DFT results

Within PET-OMat-S (machine-learned potential), PdCu4Al4Sn [Cm] is found to have a bulk modulus of 104 GPa.

Cd2As2O7 [Fd-3m] was studied in MACE-MPA-0 (machine-learned potential), where its bulk modulus equals 179 GPa.

HfSF₂ [P4/mmm] was studied in DFT-PBEsol, where its bulk modulus equals 101 GPa.

Within rigid-ion Morse (force field), SnSiO4 [R-3m] is found to have a bulk modulus of 98 GPa.

rock-salt ScP [Fm-3m] was studied in PET-OMat-S (machine-learned potential), where its bulk modulus equals 91 GPa.

Within DFT-PBE, YHF [F-43m] (on the lattice of ScHF) is found to have a bulk modulus of 188 GPa.

Within MACE-MPA-0 (machine-learned potential), RuNbN [P3m1] (remark: doubtful: it relaxed to a cell whose proportions differ from the given one's by over 8%) is found to have a bulk modulus of 212 GPa.

Within rev-vdW-DF2, Ti2SSe3 [P3m1] is found to have a bulk modulus of 41 GPa.